Computed values

monoclinic (P21/c) HfO2, clamped to the polar phase's (111) plane at +2% biaxial strain, in its own lowest orientation | r2SCAN+rVV10 (remark: not checked against measurements) | energy above the polar Pca2_1 film: -14.7 meV per formula unit